Computed values

Crystal; Space group; System; Theory; Remark; Average electron effective mass [m_e]
antifluorite lithium oxide; -; +1.5% uniaxial strain along [111]; DFT-r2SCAN; -; 0.52
Bi3SbO2Se4; Cm; -; DFT-r2SCAN; -; 0.31
Ba2SrS3; Immm; -; GLLB-SC; doubtful; 0.47
CdIn4P4S; R3m; -; HLE16; -; 0.12
hexagonal PdBaO3; P6322; -; DFT-r2SCAN; doubtful; 2.02
orthorhombic ordered AlAs0.75Sb0.25; Amm2; -; DFT (LDA); -; 0.12
hexagonal AsSCl; P63mc; -; PBEsol+D3(BJ); -; 0.48
cubic PdScAs; F-43m; -; mBEEF; doubtful; 0.51
monoclinic ordered BaMgTe0.5Se1.5; Pm; -; DFT-r2SCAN; doubtful; 0.66
trigonal CAS2; P-3; -; DFT (LDA); -; 0.46
PbAg2Se2; I4/mmm; -; DFT-r2SCAN; -; 0.08
triclinic ordered YInSe1.5S1.5; P1; -; DFT-PBEsol; -; 0.32
GaAlPSb; P-4m2; -; DFT (LDA); -; 0.08
Ga2TeSe; R3m; -; r2SCAN+D3(BJ); doubtful; 0.14
triclinic ZnMg3Cd2S6; P1; -; DFT-PBEsol; -; 0.20
tetragonal ordered AgGa0.5Al0.5O2; I-4; -; HSE12; -; 0.33
Zn4SeS3Br4; P1; -; WC; -; 0.43
orthorhombic TaRb3S2Se2; Fmm2; -; r2SCAN+D3(BJ); -; 1.06
BeCaSnSiP4; I-4; -; DFT (LDA); -; 0.31
tetragonal PbLiNaGeS4; I-4; -; mBEEF; -; 0.51
orthorhombic AlKS2; Ama2; -; SG4; -; 0.38
monoclinic ScBi3S3Te3; Pm; -; MS-B86bl; doubtful; 0.27
monoclinic Cd2BN2Cl; C2/c; -; r2SCAN-L; -; 0.42
orthorhombic Au2GeSSe2; Cmc21; -; HISS; -; 0.74